Calculated properties

When oxygen-site sulfur in wurtzite BeO in P6₃mc, no. 186 is calculated with r2SCAN meta-GGA (remark: may be far off, from a poor partition), the Q_Bader(S), q = +4 is 0.86 e, the Q_Bader(S), q = +3 is 0.28 e, the Q_Bader(S), q = +2 is -0.42 e, the Q_Bader(S), q = +1 is -1.04 e, the Q_Bader(S), q = 0 is -1.66 e and the Q_Bader(S), q = -2 is -1.68 e.
When (H₂)_i in a-InZnO (In:Zn = 5:1) (mean over sites next to voids) is calculated with HISS + transition-state theory with r²SCAN prefactors (remark: a learned potential made the glass; not checked against measurements), the decimal logarithm of the lowest-barrier H₂ hopping rate per second at 100 °C, charge 0 is 0.1, the decimal logarithm of the lowest-barrier H₂ hopping rate per second at 250 °C, charge 0 is 3.6 and the decimal logarithm of the lowest-barrier H₂ hopping rate per second at 400 °C, charge 0 is 5.5.
When tungsten incorporated at one Si lattice site 2.5 Å beneath the Si-terminated (112) surface of MoSi₂ (tetragonal) is calculated with RPBE on rescaled rev-vdW-DF2 geometries (remark: the same calculation in rev-vdW-DF2 missed its lab check on pure metals), the energy to replace one silicon atom with tungsten using the elemental solids as reservoirs is 2.06 eV and the energy of segregation from the corresponding site 4.4 Å deep to this site (negative if favorable) is -0.37 eV.
When carbon in an interstitial position in monoclinic HfO₂ in P2₁/c, no. 14 (spin magnetic moments of 1 and 0 μB in charge states +1 and 0, respectively) is calculated with HSE06 + one-dimensional multiphonon theory (remark: near or past the s-wave limit, so it only shows fast capture; such values missed their lab check badly, and real capture can be far faster), the electron-capture cross section of the +1 charge state at 300 K, direct multiphonon process is 1.4e-14 cm², the electron-capture cross section of the +1 charge state at 150 K, direct multiphonon process is 1.9e-14 cm², the electron-capture cross section of the +1 charge state at 450 K, direct multiphonon process is 1.3e-14 cm², the direct multiphonon electron capture coefficient at 300 K for the defect in charge state +1 is 1.3e-07 cm³/s and the activation energy of the electron capture cross-section near 300 K, charge state +1 is -0.01 eV.